Q: What does DFT-r2SCAN give for monoclinic Ti₃Co₄Al₅ intermetallic (Pm, #6)?
A: The computed E_gap is 0.00 eV.

Task: estimate the PBE+D3(BJ) result for ZrSe3 (P21/m).
Answer: mean interlayer spacing ⟨d⟩ 9.265 Å

Q: What does optB88-vdW give for the point defect As_Se (site 2 of 3) in trigonal tin platinum selenide (SnPt₂Se₆) (P3̄m1, #164) (1 in 24)?
A: The DOS within ~0.4 eV of EF is 0.203 states/eV per atom.

Q: What does WC give for a (0001) film of zinc (Zn) (about 7 Å thick, with Hg for the outermost Zn) (remark: doubtful)?
A: The DOS within ~0.2 eV of EF is 0.272 states/eV per atom.